First-principles data

Task: estimate the r2SCAN meta-GGA result for the (001) surface of Ca2Hg5In [Amm2] (remark: on the CaIn side of (001), C next to Ca, O to Ca and In).
Answer: dissociative adsorption barrier of gas-phase CO2 (r2SCAN) 0.38 eV, r2SCAN activation energy for dissociation of adsorbed CO2 1.05 eV, ETS(CO2 dissociation, r²SCAN) 0.38 eV and CO2 dissociated-state energy with the fragments next to each other (r2SCAN meta-GGA) 0.12 eV

Task: estimate the r2SCAN meta-GGA result for the (101) surface of Na4Bi2S [I4/mmm] (remark: on (101), C next to Na, O to Bi and Na).
Answer: dissociative adsorption barrier of gas-phase CO2 (r2SCAN) 0.46 eV, r2SCAN activation energy for dissociation of adsorbed CO2 1.23 eV, ETS(CO2 dissociation, r²SCAN) 0.46 eV and CO2 dissociated-state energy with the fragments next to each other (r2SCAN meta-GGA) 0.34 eV